{"compound": "zincblende BN", "system": "interstitial Cu atom, in the growth that favours it most, with chemical potentials relative to the elements of 0 eV for Cu", "method": "r2SCAN with HSE06 band edges", "remark": "a lower state may be missing; the defect may not keep this charge in a larger cell; an unsure finite-size correction; not checked against measurements", "formation energy at the VBM for charge state +3 [eV]": 10.35}
{"compound": "InN", "system": "Ce at the In position, with chemical potentials relative to the elements of -3.43 eV for Ce and 0 eV for In", "method": "r2SCAN with HSE06 band edges", "remark": "an unsure finite-size correction; not checked against measurements", "formation energy at the VBM for charge state +1 [eV]": -0.81, "defect formation energy E^f for a mid-gap Fermi level [eV]": -0.47}
{"compound": "bixbyite Y2O3", "system": "Ag at the Y position, on the 8a site with 6 O neighbours at a mean 2.28 Å, in the growth that favours it most, with chemical potentials relative to the elements of 0 eV for Ag and -8.04 eV for Y", "method": "r2SCAN with HSE06 band edges", "remark": "an unsure finite-size correction; not checked against measurements", "formation energy at the VBM for charge state -4 [eV]": 18.47}
{"compound": "tetragonal perovskite BaTiO3", "system": "Ga at the Ti position, in the growth that favours it most, with chemical potentials relative to the elements of -3.98 eV for Ga and -8.88 eV for Ti", "method": "r2SCAN with HSE06 band edges", "remark": "the perfect host is probably unstable at 0 K; not checked against measurements", "formation energy at the VBM for charge state +1 [eV]": 1.42, "formation energy at the VBM for charge state -1 [eV]": 1.88, "defect formation energy E^f for a mid-gap Fermi level [eV]": 0.23}
{"compound": "β-Si3N4", "space_group": "P63/m, hexagonal", "system": "Cd at the Si position, in the growth that favours it most, with chemical potentials relative to the elements of 0 eV for Cd and -1.6 eV for Si", "method": "r2SCAN with HSE06 band edges + a polaron self-interaction correction", "remark": "not converged with the cell's size; not checked against measurements", "formation energy at the VBM for charge state -1 [eV]": 7.95}
{"compound": "trigonal YOF", "system": "C at the O position, with the pure elements as reservoirs", "method": "HSE06 hybrid DFT", "remark": "an unsure finite-size correction; not checked against measurements", "formation energy at the VBM for charge state +6 [eV]": -7.68}
{"compound": "cristobalite-like GeSe2", "space_group": "I-42d, tetragonal", "system": "Zr at the Ge position, in the growth that favours it most, with chemical potentials relative to the elements of -4.19 eV for Zr and -0.37 eV for Ge", "method": "r2SCAN+rVV10 with HSE06 band edges", "remark": "not checked against measurements", "formation energy at the VBM for charge state +2 [eV]": 1.68, "formation energy at the VBM for charge state 0 [eV]": 1.49, "formation energy at the VBM for charge state -1 [eV]": 3.38, "formation energy at the VBM for charge state -2 [eV]": 4.94, "formation energy at the VBM for charge state -3 [eV]": 7.48, "defect formation energy E^f for a mid-gap Fermi level [eV]": 1.49}
{"compound": "rutile SnO2", "space_group": "P42/mnm", "system": "Ba on Sn's site, in the growth that favours it most, with chemical potentials relative to the elements of -5.59 eV for Ba and -3.41 eV for Sn", "method": "r2SCAN with HSE06 band edges", "remark": "not checked against measurements", "formation energy at the VBM for charge state +2 [eV]": 6.13, "formation energy at the VBM for charge state +1 [eV]": 7.00, "formation energy at the VBM for charge state 0 [eV]": 7.41, "formation energy at the VBM for charge state -1 [eV]": 8.45, "formation energy at the VBM for charge state -2 [eV]": 10.41, "defect formation energy E^f for a mid-gap Fermi level [eV]": 7.02}